Crystal & Symmetry & Case & Functional & E$_{vac}$ − E$_{F}$ [eV] \\
\hline
(10$\bar{1}$0) Ti$_{6}$NO surface & P$\bar{3}$1c, #163 & film thickness 8.9 Å & r2SCAN+D3(BJ) & 3.2 \\